Task: estimate the r2SCAN result for TaMnSi (Amm2).
Answer: minimum manganese–silicon bond distance d_min 2.38 Å and minimum tantalum–silicon bond distance d_min 2.62 Å

Q: What does r2SCAN+U give for Ba₃Cr₂SbO₉ (Ama2)?
A: The minimum chromium–oxygen bond distance d_min is 1.91 Å, the minimum antimony–oxygen bond distance d_min is 1.98 Å and the minimum barium–oxygen bond distance d_min is 2.84 Å.

Task: estimate the r2SCAN result for Pd3Se8 (R-3).
Answer: minimum Se–Se interatomic distance 2.34 Å and minimum palladium–selenium bond distance d_min 2.58 Å

Task: estimate the r2SCAN+rVV10 result for Tl2HfSnS5 (Cmc21).
Answer: minimum tin–sulfur bond distance d_min 2.30 Å, minimum hafnium–sulfur bond distance d_min 2.34 Å and minimum thallium–sulfur bond distance d_min 3.02 Å

Q: What does r2SCAN give for ZnPuF₆·3H₂O (C2/c)?
A: The minimum oxygen–hydrogen bond distance d_min is 0.97 Å, the minimum hydrogen–fluorine bond distance d_min is 1.68 Å, the minimum zinc–fluorine bond distance d_min is 1.99 Å and the minimum plutonium–fluorine bond distance d_min is 2.23 Å.

Q: What does r2SCAN give for LaTiF₇ (P2₁/c)?
A: The minimum titanium–fluorine bond distance d_min is 1.86 Å and the minimum lanthanum–fluorine bond distance d_min is 2.32 Å.

Q: What does r2SCAN+rVV10 give for CaY₂Te₄ (Imma)?
A: The minimum yttrium–tellurium bond distance d_min is 3.03 Å and the minimum calcium–tellurium bond distance d_min is 3.10 Å.

Q: What does r2SCAN give for La4NiSn2 (P21/m)?
A: The minimum lanthanum–nickel bond distance d_min is 2.54 Å, the minimum nickel–tin bond distance d_min is 2.57 Å and the minimum lanthanum–tin bond distance d_min is 3.32 Å.

Task: estimate the r2SCAN+U result for Ac₃Cu₂MnO₉ (P3̄m1).
Answer: minimum manganese–oxygen bond distance d_min 1.91 Å, minimum copper–oxygen bond distance d_min 1.96 Å and minimum actinium–oxygen bond distance d_min 2.76 Å

Q: What does r2SCAN give for SrIr6Si4 (P-6m2)?
A: The minimum iridium–silicon bond distance d_min is 2.43 Å and the minimum strontium–silicon bond distance d_min is 3.09 Å.

Q: What does r2SCAN give for La2PdGa2 (C2/m)?
A: The minimum Ga–Ga interatomic distance is 2.46 Å, the minimum palladium–gallium bond distance d_min is 2.61 Å, the minimum lanthanum–gallium bond distance d_min is 3.12 Å and the minimum lanthanum–palladium bond distance d_min is 3.16 Å.

Task: estimate the r2SCAN result for La₃MgZn (Cmcm).
Answer: minimum lanthanum–magnesium bond distance d_min 3.31 Å and minimum lanthanum–zinc bond distance d_min 3.32 Å

Task: estimate the r2SCAN result for YPt₄Al (Cmmm).
Answer: minimum platinum–aluminum bond distance d_min 2.56 Å and minimum yttrium–platinum bond distance d_min 2.92 Å

Task: estimate the r2SCAN+rVV10 result for C7H4OBr2 (P21/m).
Answer: minimum carbon–hydrogen bond distance d_min 1.08 Å, minimum carbon–oxygen bond distance d_min 1.23 Å, minimum C–C interatomic distance 1.37 Å and minimum carbon–bromine bond distance d_min 1.90 Å

Task: estimate the r2SCAN result for Cu₃RhF₈ (C222).
Answer: minimum copper–fluorine bond distance d_min 1.91 Å and minimum rhodium–fluorine bond distance d_min 1.97 Å

Task: estimate the r2SCAN+rVV10 result for K5Sb2As2 (C2/m).
Answer: minimum antimony–arsenic bond distance d_min 2.60 Å and minimum potassium–arsenic bond distance d_min 3.40 Å

Q: What does r2SCAN give for DyAgSb₂ (P4/nmm)?
A: The minimum silver–antimony bond distance d_min is 2.88 Å, the minimum Sb–Sb interatomic distance is 3.03 Å and the minimum dysprosium–antimony bond distance d_min is 3.16 Å.

Q: What does r2SCAN give for LaRhCuGa2 (P4/nmm)?
A: The minimum copper–gallium bond distance d_min is 2.46 Å, the minimum rhodium–gallium bond distance d_min is 2.51 Å and the minimum lanthanum–rhodium bond distance d_min is 3.27 Å.

Q: What does r2SCAN+rVV10 give for Fr2O2 (Immm)?
A: The minimum O–O interatomic distance is 1.50 Å and the minimum francium–oxygen bond distance d_min is 2.98 Å.

Q: What does r2SCAN give for BaAu₄In₆ (P6̄m2)?
A: The minimum gold–indium bond distance d_min is 2.82 Å and the minimum barium–indium bond distance d_min is 3.61 Å.

Q: What does r2SCAN+U+rVV10 give for CsTl₂MoBr₈ (P2/m)?
A: The minimum molybdenum–bromine bond distance d_min is 2.59 Å, the minimum thallium–bromine bond distance d_min is 3.00 Å and the minimum cesium–bromine bond distance d_min is 3.50 Å.

Q: What does r2SCAN+rVV10 give for Cs₃NpSn₂Te₆ (C2/m)?
A: The minimum neptunium–tellurium bond distance d_min is 3.06 Å, the minimum tin–tellurium bond distance d_min is 3.14 Å and the minimum cesium–tellurium bond distance d_min is 3.78 Å.

Task: estimate the r2SCAN result for Hf₆NbSn₂ (P6̄2m).
Answer: minimum hafnium–niobium bond distance d_min 2.72 Å and minimum hafnium–tin bond distance d_min 2.94 Å

Q: What does r2SCAN give for Sc₃Rh₅Si₂ (P4/mbm)?
A: The minimum rhodium–silicon bond distance d_min is 2.35 Å, the minimum scandium–silicon bond distance d_min is 2.72 Å and the minimum scandium–rhodium bond distance d_min is 2.75 Å.

Q: What does r2SCAN+rVV10 give for C₁₁H₁₃N₂O₅PZn (P2₁)?
A: The minimum phosphorus–oxygen bond distance d_min is 1.52 Å and the minimum zinc–oxygen bond distance d_min is 1.93 Å.

Q: What does r2SCAN give for Ni₇Ge₄ (Imm2)?
A: The minimum nickel–germanium bond distance d_min is 2.26 Å and the minimum Ni–Ni interatomic distance is 2.44 Å.

Q: What does r2SCAN+rVV10 give for Na₂TlScI₆ (R3)?
A: The minimum scandium–iodine bond distance d_min is 2.89 Å, the minimum sodium–iodine bond distance d_min is 3.12 Å and the minimum thallium–iodine bond distance d_min is 3.35 Å.

Task: estimate the r2SCAN+rVV10 result for Rb₅AuO₂Te (P4/mmm).
Answer: minimum gold–oxygen bond distance d_min 2.00 Å, minimum rubidium–oxygen bond distance d_min 2.72 Å and minimum rubidium–tellurium bond distance d_min 3.76 Å

Q: What does r2SCAN+rVV10 give for Tl2PbHgCl6 (R3)?
A: The minimum mercury–chlorine bond distance d_min is 2.63 Å, the minimum lead–chlorine bond distance d_min is 2.83 Å and the minimum thallium–chlorine bond distance d_min is 3.16 Å.

Task: estimate the r2SCAN+rVV10 result for ZnF₂·2H₂O (C2/m).
Answer: minimum oxygen–hydrogen bond distance d_min 0.98 Å, minimum hydrogen–fluorine bond distance d_min 1.69 Å and minimum zinc–oxygen bond distance d_min 2.00 Å

Task: estimate the r2SCAN result for La4Ni2C5 (Pmm2).
Answer: minimum C–C interatomic distance 1.36 Å, minimum nickel–carbon bond distance d_min 2.00 Å and minimum lanthanum–carbon bond distance d_min 2.53 Å

Task: estimate the r2SCAN+rVV10 result for In₁₂Sn₂Bi₇ (P6̄).
Answer: minimum In–In interatomic distance 3.02 Å, minimum indium–bismuth bond distance d_min 3.14 Å, minimum tin–bismuth bond distance d_min 3.26 Å and minimum Sn–Sn interatomic distance 3.29 Å